When V2O3 (Ibca) is calculated with r²SCAN+U with independent particles and r²SCAN+U's gap, the variation of the optical absorption onset with polarisation is 0.12 eV, the high-frequency dielectric constant ε∞ in the independent-particle approximation is 6.09 and the optical absorption coefficient α at 589 nm is 5.77 per μm.

When In4Se3 (Pnnm) (gap: HSE06, wavelength: 589, thickness: 500) is calculated with r²SCAN+rVV10 with independent particles and HSE06's gap, the variation of the optical absorption onset with polarisation is 0.76 eV, the optical absorption coefficient α at 589 nm is 21.80 per μm, the maximum theoretical power conversion efficiency (PCE) of a solar absorber layer 500 nm thick is 17.3 % and the high-frequency dielectric constant ε∞ in the independent-particle approximation is 12.51.

When Bi2SeS2 (Pnma) is calculated with r²SCAN with independent particles and HSE06's gap, the variation of the optical absorption onset with polarisation is 0.28 eV, the high-frequency dielectric constant ε∞ in the independent-particle approximation is 10.89, the maximum theoretical power conversion efficiency (PCE) of a solar absorber layer 500 nm thick is 18.9 % and the optical absorption coefficient α at 589 nm is 1.08 per μm.

We ran r²SCAN+U with independent particles and r²SCAN+U's gap on monoclinic MoGd2O6 and found that its variation of the optical absorption onset with polarisation is 0.09 eV, its high-frequency dielectric constant ε∞ in the independent-particle approximation is 5.12, its optical absorption coefficient α at 589 nm is 0.00 per μm and its maximum theoretical power conversion efficiency (PCE) of a solar absorber layer 50 nm thick is 1.7 %.

We ran r²SCAN+U with independent particles and r²SCAN+U's gap on Ti3Fe7O15 (Cc) and found that its variation of the optical absorption onset with polarisation is 0.29 eV, its high-frequency dielectric constant ε∞ in the independent-particle approximation is 6.44, its optical absorption coefficient α at 589 nm is 2.97 per μm and its maximum theoretical power conversion efficiency (PCE) of a solar absorber layer 50 nm thick is 7.5 %.

When FeCuPr2O6 (P21/c) is calculated with r²SCAN+U with independent particles and r²SCAN+U's gap, the variation of the optical absorption onset with polarisation is 0.02 eV, the high-frequency dielectric constant ε∞ in the independent-particle approximation is 10.65, the optical absorption coefficient α at 589 nm is 19.34 per μm and the maximum theoretical power conversion efficiency (PCE) of a solar absorber layer 30 nm thick is 11.1 %.

We ran r²SCAN+U with independent particles and r²SCAN+U's gap on CuV4O11 (Cm) and found that its variation of the optical absorption onset with polarisation is 0.25 eV, its high-frequency dielectric constant ε∞ in the independent-particle approximation is 6.88, its optical absorption coefficient α at 589 nm is 4.58 per μm and its maximum theoretical power conversion efficiency (PCE) of a solar absorber layer 50 nm thick is 11.1 %.

We ran r²SCAN with independent particles and HSE06's gap on InLiTe2 (I-42d) and found that its variation of the optical absorption onset with polarisation is 0.05 eV, its high-frequency dielectric constant ε∞ in the independent-particle approximation is 6.64, its maximum theoretical power conversion efficiency (PCE) of a solar absorber layer 500 nm thick is 11.8 % and its optical absorption coefficient α at 589 nm is 0.00 per μm.

We ran r²SCAN with independent particles and HSE06's gap on La2I3Cl3 (P-6) (gap: HSE06, wavelength: 589, thickness: 500) and found that its variation of the optical absorption onset with polarisation is 0.05 eV, its optical absorption coefficient α at 589 nm is 0.00 per μm, its maximum theoretical power conversion efficiency (PCE) of a solar absorber layer 500 nm thick is 0.1 %, its high-frequency dielectric constant ε∞ in the independent-particle approximation is 4.42 and its νd is 19.7.

We ran r²SCAN with independent particles and G0W0's gap on Al5Sc3O12 (Ia-3d) (gap: G0W0, wavelength: 193, thickness: 500) and found that its variation of the optical absorption onset with polarisation is 0.00 eV, its optical absorption coefficient α at 193 nm is 0.00 per μm, its maximum theoretical power conversion efficiency (PCE) of a solar absorber layer 500 nm thick is 0.0 %, its high-frequency dielectric constant ε∞ in the independent-particle approximation is 3.19 and its νd is 67.5.

We ran r²SCAN with independent particles and HSE06's gap on Zr3N4 (Pnma) and found that its variation of the optical absorption onset with polarisation is 0.23 eV, its high-frequency dielectric constant ε∞ in the independent-particle approximation is 8.81, its maximum theoretical power conversion efficiency (PCE) of a solar absorber layer 500 nm thick is 17.5 % and its optical absorption coefficient α at 589 nm is 0.37 per μm.

When orthorhombic MoCaO3 is calculated with r²SCAN+U with independent particles and r²SCAN+U's gap, the variation of the optical absorption onset with polarisation is 0.13 eV, the high-frequency dielectric constant ε∞ in the independent-particle approximation is 6.12, the optical absorption coefficient α at 589 nm is 20.45 per μm and the maximum theoretical power conversion efficiency (PCE) of a solar absorber layer 50 nm thick is 10.1 %.

When LiCdBO3 (P-1) (gap: HSE06, wavelength: 589, thickness: 500) is calculated with r²SCAN with independent particles and HSE06's gap, the variation of the optical absorption onset with polarisation is 0.54 eV, the optical absorption coefficient α at 589 nm is 0.00 per μm, the maximum theoretical power conversion efficiency (PCE) of a solar absorber layer 500 nm thick is 0.0 %, the high-frequency dielectric constant ε∞ in the independent-particle approximation is 2.99 and the νd is 47.0.

We ran r²SCAN with independent particles and HSE06's gap on MgLi2GeTe4 (I-42m) and found that its variation of the optical absorption onset with polarisation is 0.17 eV, its high-frequency dielectric constant ε∞ in the independent-particle approximation is 6.22, its maximum theoretical power conversion efficiency (PCE) of a solar absorber layer 30 nm thick is 8.1 % and its optical absorption coefficient α at 589 nm is 2.09 per μm.

We ran r²SCAN+rVV10 with independent particles and HSE06's gap on stannite InZn2CuSe4 and found that its variation of the optical absorption onset with polarisation is 0.10 eV, its high-frequency dielectric constant ε∞ in the independent-particle approximation is 7.15, its maximum theoretical power conversion efficiency (PCE) of a solar absorber layer 500 nm thick is 30.5 % and its optical absorption coefficient α at 589 nm is 5.54 per μm.

When ζ-Nb2O5 (gap: own, wavelength: 589, thickness: 500) is calculated with r²SCAN with independent particles and r²SCANh's gap, the variation of the optical absorption onset with polarisation is 0.24 eV, the optical absorption coefficient α at 589 nm is 0.00 per μm, the maximum theoretical power conversion efficiency (PCE) of a solar absorber layer 500 nm thick is 0.0 %, the high-frequency dielectric constant ε∞ in the independent-particle approximation is 5.37 and the νd is 20.5.

When MgGeP2 (I-42d) is calculated with r²SCAN+rVV10 with independent particles and HSE06's gap, the variation of the optical absorption onset with polarisation is 0.14 eV, the high-frequency dielectric constant ε∞ in the independent-particle approximation is 8.27, the maximum theoretical power conversion efficiency (PCE) of a solar absorber layer 500 nm thick is 5.2 % and the optical absorption coefficient α at 589 nm is 0.00 per μm.

We ran r²SCAN with independent particles and G0W0's gap on Nb2Ba2O7 (P-1) (gap: G0W0, wavelength: 800, thickness: 500) and found that its variation of the optical absorption onset with polarisation is 0.07 eV, its optical absorption coefficient α at 800 nm is 0.00 per μm, its maximum theoretical power conversion efficiency (PCE) of a solar absorber layer 500 nm thick is 0.0 %, its high-frequency dielectric constant ε∞ in the independent-particle approximation is 3.31 and its νd is 49.9.

We ran r²SCAN+rVV10 with independent particles and r²SCAN+rVV10's gap on t-ZrO2 (gap: own, wavelength: 589, thickness: 500) and found that its variation of the optical absorption onset with polarisation is 0.38 eV, its optical absorption coefficient α at 589 nm is 0.00 per μm, its maximum theoretical power conversion efficiency (PCE) of a solar absorber layer 500 nm thick is 0.0 %, its high-frequency dielectric constant ε∞ in the independent-particle approximation is 5.12 and its νd is 29.0. In the lab, it shows an electronic permittivity of 4.9 (tetragonal, orientation average).

We ran r²SCAN with independent particles and HSE06's gap on Al4C2SeS (I-4) and found that its variation of the optical absorption onset with polarisation is 0.14 eV, its high-frequency dielectric constant ε∞ in the independent-particle approximation is 6.14, its maximum theoretical power conversion efficiency (PCE) of a solar absorber layer 500 nm thick is 1.3 % and its optical absorption coefficient α at 589 nm is 0.00 per μm.

We ran r²SCAN with independent particles and HSE06's gap on V2CuO6 (P-1) (gap: HSE06, wavelength: 193, thickness: 500) and found that its variation of the optical absorption onset with polarisation is 0.12 eV, its optical absorption coefficient α at 193 nm is 75.82 per μm, its maximum theoretical power conversion efficiency (PCE) of a solar absorber layer 500 nm thick is 0.2 %, its high-frequency dielectric constant ε∞ in the independent-particle approximation is 4.36 and its νd is 21.3.

When LiMnTiO4 (C2/c) is calculated with r²SCAN+U with independent particles and r²SCAN+U's gap, the variation of the optical absorption onset with polarisation is 0.14 eV, the high-frequency dielectric constant ε∞ in the independent-particle approximation is 5.14, the optical absorption coefficient α at 589 nm is 2.03 per μm and the maximum theoretical power conversion efficiency (PCE) of a solar absorber layer 50 nm thick is 7.0 %.

When V2Mn3O8 (Cmce) (gap: own, wavelength: 496, thickness: 200) is calculated with r²SCAN+U with independent particles and r²SCAN+U's gap, the variation of the optical absorption onset with polarisation is 0.14 eV, the optical absorption coefficient α at 496 nm is 13.88 per μm, the maximum theoretical power conversion efficiency (PCE) of a solar absorber layer 200 nm thick is 17.8 % and the high-frequency dielectric constant ε∞ in the independent-particle approximation is 5.69.

When orthorhombic perovskite TiCdO3 (Pnma) (gap: HSE06, wavelength: 589, thickness: 500) is calculated with r²SCAN with independent particles and HSE06's gap, the variation of the optical absorption onset with polarisation is 0.07 eV, the optical absorption coefficient α at 589 nm is 0.00 per μm, the maximum theoretical power conversion efficiency (PCE) of a solar absorber layer 500 nm thick is 0.1 %, the high-frequency dielectric constant ε∞ in the independent-particle approximation is 5.57 and the νd is 17.4.

We ran r²SCAN with independent particles and HSE06's gap on GaCuGeTe4 (I-4) and found that its variation of the optical absorption onset with polarisation is 0.14 eV, its high-frequency dielectric constant ε∞ in the independent-particle approximation is 11.78, its maximum theoretical power conversion efficiency (PCE) of a solar absorber layer 500 nm thick is 16.2 % and its optical absorption coefficient α at 589 nm is 32.01 per μm.

When BaY2Se4O12 (P-1) (gap: HSE06, wavelength: 589, thickness: 500) is calculated with r²SCAN with independent particles and HSE06's gap, the variation of the optical absorption onset with polarisation is 0.21 eV, the optical absorption coefficient α at 589 nm is 0.00 per μm, the maximum theoretical power conversion efficiency (PCE) of a solar absorber layer 500 nm thick is 0.0 %, the high-frequency dielectric constant ε∞ in the independent-particle approximation is 3.08 and the νd is 41.3.

We ran r²SCAN with independent particles and HSE06's gap on CaSb2Te4 (R-3m) and found that its variation of the optical absorption onset with polarisation is 0.14 eV, its high-frequency dielectric constant ε∞ in the independent-particle approximation is 21.19, its maximum theoretical power conversion efficiency (PCE) of a solar absorber layer 500 nm thick is 20.6 % and its optical absorption coefficient α at 589 nm is 40.00 per μm.

We ran r²SCAN with independent particles and HSE06's gap on zincospiroffite (Zn2Te3O8) (gap: HSE06, wavelength: 589, thickness: 500) and found that its variation of the optical absorption onset with polarisation is 0.18 eV, its optical absorption coefficient α at 589 nm is 0.00 per μm, its maximum theoretical power conversion efficiency (PCE) of a solar absorber layer 500 nm thick is 0.0 %, its high-frequency dielectric constant ε∞ in the independent-particle approximation is 3.91 and its νd is 27.7.

We ran r²SCAN+U+rVV10 with independent particles and r²SCAN+U+rVV10's gap on MoLi2Br6 (R-3) and found that its variation of the optical absorption onset with polarisation is 0.17 eV and its high-frequency dielectric constant ε∞ in the independent-particle approximation is 5.83.

We ran r²SCAN with independent particles and HSEsol's gap on stannite CdCu2SiTe4 (I-42m) (gap: own, wavelength: 589, thickness: 500) and found that its variation of the optical absorption onset with polarisation is 0.02 eV, its optical absorption coefficient α at 589 nm is 9.54 per μm, its maximum theoretical power conversion efficiency (PCE) of a solar absorber layer 500 nm thick is 30.8 % and its high-frequency dielectric constant ε∞ in the independent-particle approximation is 9.58.

When wurtzite ZnS (P63mc) (gap: G0W0, wavelength: 589, thickness: 500) is calculated with r²SCAN with independent particles and G0W0's gap, the variation of the optical absorption onset with polarisation is 0.07 eV, the optical absorption coefficient α at 589 nm is 0.00 per μm, the maximum theoretical power conversion efficiency (PCE) of a solar absorber layer 500 nm thick is 0.1 %, the high-frequency dielectric constant ε∞ in the independent-particle approximation is 5.03 and the νd is 24.1. Experiment gives ZnS (phase not stated) an electronic permittivity of 5.13 (single crystal, square of refractive index extrapolated to long wavelength, prism refraction).

We ran r²SCAN+D4 with independent particles and HSE06's gap on CdAs2 (I4122) and found that its variation of the optical absorption onset with polarisation is 0.25 eV, its maximum theoretical power conversion efficiency (PCE) of a solar absorber layer 500 nm thick is 13.9 %, its high-frequency dielectric constant ε∞ in the independent-particle approximation is 12.15 and its optical absorption coefficient α at 589 nm is 9.98 per μm. Measurements on CdAs2 (I4122) find an electronic permittivity of 10 (high-frequency reflectivity).